Crystal, Symmetry, Case, Functional, Calculated band gap [eV], experiment
orthorhombic copper mercury aluminum telluride (CuHg₂AlTe₄), Pmn2₁, "-3% [100] uniaxial strain, lateral dimensions fixed", HSE06, 0.96, -
MnP-type palladium monosilicide, Pnma, P = 3 GPa, HSE06, 0.00, "PdSi (B31, Pnma) at ambient pressure: band gap = 0 eV (a metal, no gap)"
LaAu2GeSb, P4/nmm, on the lattice of LaPd2GeSb, HSE06, 0.00, -
triclinic indium aluminum gallium sulfide (In₂AlGaS₄), P1, -, HSE06, 1.15, -
In3GaTeS3, Pm, -0.5% biaxial strain in the (001) plane, HSE06, 1.74, -
monoclinic Al₇P₆Sb, Cm, P = 1 GPa, HSE06, 1.17, -
monoclinic C₂H₉N₄O₄Bi, Cc, -, LDA, 3.56, -
tetragonal Mn-Co-Pd compound Mn₂CoPd₉, I4/mmm, "ordered, space group I4/mmm, 56% unlike pairs", PBEsol, 0.00, -